DFT results

1. Ni2Si [P4/nmm], (100) surface, 11.9 Å film: HSE03 vacuum work function 4.71 eV; vs experiment: Ni2Si (Pnma): work function 4.9 eV
2. intermetallic TaRh, (001) film, about 11 Å thick ({0001} on the underlying hexagonal axes), with Ir for the outermost Rh: DFT-r2SCAN vacuum work function 4.49 eV
3. zirconium titanium tantalum nitride Zr₃Ti₂TaN₆ [C2/m, monoclinic], (010) face, 4.7 Å film: HISS vacuum work function 2.74 eV
4. SrIrIn2Ga2 [Pmma], (001) surface, 7.3 Å film: DFT-HSE06 vacuum work function 3.12 eV
5. WMoGe₂Si₂ [Amm2, orthorhombic], (010) face, 6.9 Å film: HISS vacuum work function 4.45 eV
6. intermetallic La₃Pd [Pnma, orthorhombic], (100) face, 10.8 Å film: DFT-PBEsol vacuum work function 3.04 eV
7. intermetallic BaGa₃ [P6₃/mmc, hexagonal], (10-11) face, 14.5 Å film: r2SCAN+D3(BJ) vacuum work function 3.57 eV
8. intermetallic HfPdNiAl [P6₃mc, hexagonal], (11-20) face, 10.4 Å film: r2SCAN+rVV10 vacuum work function 4.53 eV
9. lanthanum indium germanide La₃InGe [Fmmm, orthorhombic], (110) face, 5.8 Å film: DFT-PBEsol vacuum work function 3.05 eV
10. rubidium manganese selenide RbMnSe₂ [I-4m2, tetragonal], (100) face, 3.9 Å film: DFT-r2SCAN vacuum work function 4.80 eV
11. yttrium copper oxide Y₂Cu₂O₅ [C2/m, monoclinic], (100) face, 17.2 Å film: DFT-PBEsol vacuum work function 4.99 eV
12. intermetallic CrRh₂, (10-10) film, about 12 Å thick: DFT-PBEsol vacuum work function 4.90 eV
13. intermetallic TiMoAl₄ [Imma, orthorhombic], (110) face, 8.2 Å film: DFT-PBEsol vacuum work function 4.30 eV
14. intermetallic InAl₈ [I4/mmm, tetragonal], (001) face, 6.0 Å film: vdW-DF2 vacuum work function 4.25 eV
15. intermetallic Mg₂IrZn₂ [C2/c, monoclinic], (001) face, 9.9 Å film: r2SCAN+SOC vacuum work function 3.98 eV
16. intermetallic ThPtIn [P-62m, hexagonal], (10-10) face, 13.0 Å film: r2SCAN+SOC vacuum work function 3.23 eV
17. yttrium copper phosphide YCuP [P-6m2, hexagonal], (11-20) face, 5.8 Å film: DFT-HSE06 vacuum work function 3.70 eV
18. intermetallic TiPdNiAu [I-4m2, tetragonal], (100) face, 5.8 Å film: DFT-PBEsol vacuum work function 4.54 eV
19. intermetallic BaSrAu₄, (100) film, about 7 Å thick ({11-20} on the underlying hexagonal axes), with Cu for the outermost Au: vdW-DF-C09 vacuum work function 2.37 eV
20. hafnium niobium titanium carbide Hf₂Nb₃TiC₆ [C2/m, monoclinic], (100) face, 4.8 Å film: DFT-HSE06 vacuum work function 3.56 eV
21. intermetallic Sc₃Zr [P6₃/mmc, hexagonal], (0001) face, 5.1 Å film: TM vacuum work function 3.80 eV
22. YGeBi [Cmcm, orthorhombic], (001) face, 6.2 Å film: HISS (remark: doubtful) vacuum work function 4.26 eV
23. vanadium nickel germanide VNi₂Ge [P2₁/m, monoclinic], (010) face, 5.7 Å film: r2SCAN-L vacuum work function 4.58 eV
24. rhodium zinc antimonide RhZnSb [F-43m, cubic], (110) face, 17.1 Å film: DFT-r2SCAN vacuum work function 4.63 eV